Calculated properties

crystal	space group	case	method	hole effective mass (harmonic mean over directions) [m₀]
SbScSe₂Te	R3m, rhombohedral	using the SbGaSe₂Te cell parameters	LDA	0.290